Computed values

Zr3Rh2PdAlIn2 (space group Amm2) (-2% biaxial strain in the (001) plane) was studied in r2SCAN, where its density of states within about 0.2 eV of the Fermi level equals 0.459 states/eV per atom and its mean in-plane stress, positive in tension equals -4.171 GPa.
LiMgLa2Rh2Si4 (space group C222) was studied in TM, where its density of states within about 0.2 eV of the Fermi level equals 0.628 states/eV per atom.
SrAg2Pt (space group Cmcm) (on the lattice of SrMg2Pt) was studied in HSE06, where its density of states within about 0.2 eV of the Fermi level equals 0.307 states/eV per atom.
Within OFR2, IrGeTe4 (space group P2/m) is found to have a density of states within about 0.2 eV of the Fermi level of 0.385 states/eV per atom.
Within HSE06, Pb5C2Ge3 (space group R3m) is found to have a density of states within about 0.2 eV of the Fermi level of 0.159 states/eV per atom.
SrCaIrGaO6 (space group Cm) (+1% uniaxial strain along [001]) was studied in PBEsol (remark: doubtful: two programs disagree under PBEsol), where its density of states within about 0.2 eV of the Fermi level equals 0.520 states/eV per atom and its spin polarisation near the Fermi level equals -34.16 %.
V5Te4 (space group I4/m) was studied in BEEF-vdW (remark: doubtful), where its density of states within about 0.2 eV of the Fermi level equals 0.722 states/eV per atom, its spin polarisation near the Fermi level equals 39.84 % and its largest spin moment on one atom equals 2.165 μB.
Mo2RhNi5 (space group Amm2) was studied in r2SCAN, where its density of states within about 0.2 eV of the Fermi level equals 0.738 states/eV per atom.
Within PBEsol, IrPt2PdSi4 (space group Pm) (-2.4% uniaxial strain along [001], other dimensions held) is found to have a density of states within about 0.2 eV of the Fermi level of 0.226 states/eV per atom, an energy relative to the unstrained cell of 8.937 meV/atom and a uniaxial stress, positive in tension of -8.316 GPa.
Within HSE06, Sr2AuCuP2 (space group P-6m2) (on the lattice of Sr2NiCuP2) is found to have a density of states within about 0.2 eV of the Fermi level of 0.170 states/eV per atom.
ScZr5 (space group Cm) was studied in r2SCAN-L, where its density of states within about 0.2 eV of the Fermi level equals 0.797 states/eV per atom.
WV2CrN4 (space group Cmmm) was studied in optPBE-vdW, where its density of states within about 0.2 eV of the Fermi level equals 0.805 states/eV per atom, its spin polarisation near the Fermi level equals 40.30 % and its largest spin moment on one atom equals 2.529 μB.
Within r2SCAN, SrTlO3 (space group Pm-3m) (on the lattice of BaTlO3) is found to have a density of states within about 0.2 eV of the Fermi level of 0.294 states/eV per atom, a shear modulus (Hill average) of 45.11 GPa, a Young's modulus (Hill average) of 116.4 GPa, an elastic constant C11 of 179.1 GPa, an elastic constant C12 of 49.36 GPa and an elastic constant C44 of 35.25 GPa.
Within vdW-DF-cx, Ag8Li (space group P-3m1) (on the lattice of Ag8Cu) is found to have a density of states within about 0.2 eV of the Fermi level of 0.273 states/eV per atom.
Within r2SCAN, RuCuAl3 (space group I4mm) is found to have a density of states within about 0.2 eV of the Fermi level of 0.232 states/eV per atom.
Within LDA (VWN), MgLaPd4In2 (space group R-3m) is found to have a density of states within about 0.2 eV of the Fermi level of 0.466 states/eV per atom.